First-principles data

According to LAK on r2SCAN geometries, an O atom (bonded to 1 In and 3 Zn; 2.96 Å from the defect) at an O vacancy (charge 0; the missing O was bonded to 1 In, 1 Ga and 2 Zn; nearest metals Zn at 1.8 Å, Ga at 1.9 Å, In at 2.0 Å, Zn at 2.5 Å and Zn at 3.7 Å) in a-InGaZnO₄ (cooling rate 270 K/ps) (remark: such values missed their lab check; a learned potential made the glass; the sign means little, as η is near 1) has a quadrupole coupling C_Q of ¹⁷O of -1.15 MHz.